diffusion of Nb along the (101̄1)[12̄10] symmetric tilt GB in hcp Ru
functional: r2SCAN
remark: this method missed its lab check
E(substitutional Nb) − E(most stable Nb state there): 0.00 eV
energy of the Nb_Ru–v_Ru pair above the most favourable Nb configuration there: 1.90 eV

an extra W atom in organosilicate glass (SiCOH) with one methyl group to each Si, charge 0, mean over cells' lowest sites
functional: r2SCAN
remark: this method missed its lab check; the glass is a bond-switching model
nearest-neighbour distance from W: 1.66 Å

oxygen adatom on Si-terminated Mo₃Si(110) bearing 11.8 preadsorbed oxygen atoms per square nanometre, 1.35 nm² cell
functional: rev-vdW-DF2
remark: the surface itself rearranges; the layer has a lower arrangement that the search missed
minimum adsorbate–surface O–Si distance: 1.59 Å
minimum adsorbate–surface O–Mo distance: 2.12 Å

gas-phase protolysis Pt(MeCp)(CH3)3 + CH3CH2OH → Pt(CH3CH2O)(MeCp)(CH3)2 + CH4
functional: transition-state theory with Eckart tunneling on PW6B95-D3(BJ)//ωB97X-D3(BJ)
remark: the same calculation in ωB97M-V missed its lab check on rates
log10 k at 100 °C (high-pressure limit, k in cm³ molecule⁻¹ s⁻¹): -39.6
log10 k at 200 °C (high-pressure limit, k in cm³ molecule⁻¹ s⁻¹): -34.6
log10 k at 300 °C (high-pressure limit, k in cm³ molecule⁻¹ s⁻¹): -31.2
log10 k at 400 °C (high-pressure limit, k in cm³ molecule⁻¹ s⁻¹): -28.7

a-In-Ga-O (cation ratio In:Ga = 2:1), O atom (bonded to 3 In and 1 Ga; 3.55 Å from the defect) at an O vacancy (charge 0; the missing O was bonded to 2 In and 1 Ga; nearest metals Ga at 1.6 Å, In at 1.9 Å, In at 2.6 Å, Ga at 3.1 Å and In at 3.6 Å)
functional: r2SCAN
remark: such values missed their lab check; a learned potential made the glass
nuclear quadrupole coupling constant C_Q of ¹⁷O: -2.12 MHz
quadrupole asymmetry parameter η: 0.71

freestanding (100)-oriented antipolar Pbca HfO₂ thin film with a thickness of 6 cation layers, indexed on a 10.0 × 5.2 × 5.0 Å cell, with 1 × (3 O replaced by 2 N) on each face per 26 Å² cell
functional: one-shot HSE06 on r2SCAN+rVV10 orbitals and geometries
remark: not checked against measurements; the bare film is only metastable
reaction energy ΔE of the bare slab with NH₃, giving off H₂O, per 3 O removed and 2 N incorporated (ΔE < 0 favourable): 4.556 eV
ionisation energy minus that of the adsorbate-free film (taken from the bulk valence band edge, mean of both sides): -0.30 eV

titanium silicide Ti₅Si₃ (P6₃/mcm), Cr interstitial
functional: RPBE on r2SCAN geometries
μ(Cr): 1.62 μ_B

hydroxylated anatase TiO2(001), with 4.7 terminal OH per nm², surface O atom (bonded to 2 H and Ti; donating 2 H bonds to Cl; 0.4 Å above the adsorbate-free surface's top heavy atom) beside intact adsorbed TiCl4, coverage 0.78 per nm²
functional: r2SCAN ΔSCF on r2SCAN+rVV10 geometries
remark: its lab check passed, but had no case like this; the real surface's full reconstruction is left out; a bond of the surface opens
EB(O 1s) (adsorbate-free surface E_vac = 0, calibrated to one experimental line): 539.85 eV
O 1s core-level shift with respect to the substrate line: 4.19 eV
initial-state component of the O 1s binding energy shift with respect to the substrate line: 1.61 eV
final-state component of the O 1s CLS (referenced to the substrate line): 2.58 eV

In-Ga-Zn oxide (amorphous, 1:2:1 metal atomic ratio), Zn atom (bonded to 5 O; to 4 O without the defect; 3.34 Å from the defect) at interstitial H (charge -1; as H on metal; nearest metals Ga at 1.6 Å, Zn at 2.6 Å, Ga at 2.8 Å, Zn at 2.9 Å and In at 3.0 Å)
functional: r2SCAN
remark: such values missed their lab check; a learned potential made the glass; usually not the lowest form at this charge; includes a lasting rearrangement of the glass
⁶⁷Zn quadrupole coupling C_Q (eQV_zz/h): 19.6 MHz
quadrupole asymmetry parameter η: 0.85

SiO2, recoiling Si atom, α-quartz structure, bonded to 4 O, 180-atom cell at 0 K, kicked along [-0.41 0.18 0.24 -1], 51° from pointing at a bonded neighbour, on a line that passes 1.2 Å from the O atom 1.1 Å ahead, one trajectory after a recoil of 32.6 eV
functional: r2SCAN molecular dynamics
excess potential energy over the defect-free crystal at t = 413.59 fs: 14.18 eV

elementary step Zr(CH₃)* → Zr(CH₂)* + H* on D0₂₃-type ZrAl₃(110) with Al termination
functional: harmonic transition-state theory on RPBE//rev-vdW-DF2
remark: the barrier may be too low, as DFT didn't follow the whole path
base-10 logarithm of the forward reaction rate constant in s⁻¹ at 200 °C: 0.2
base-10 logarithm of the forward reaction rate constant in s⁻¹ at 300 °C: 2.1
base-10 logarithm of the forward reaction rate constant in s⁻¹ at 400 °C: 3.4
log10 of the backward rate constant in site⁻¹ s⁻¹ at 300 °C and unit coverages: 7.8

α-Al₂O₃ (R3̄c), complex of C replacing Al and Zr replacing Al, charge -1, spin 1/2, about C1 symmetry, nucleus: O with 1 C at 1.28 Å and 3 Al at 1.90 to 2.23 Å, 1.28 Å from the atom with the most spin
functional: PBEsol on HSE06 geometries
remark: this charge is never the stable one
¹⁷O Fermi contact term: -2.15 MHz
¹⁷O anisotropic HFCC A_aniso (A∥ = A_iso + 2A_aniso): -14.8 MHz
Voronoi spin population of the atom: 0.081 electrons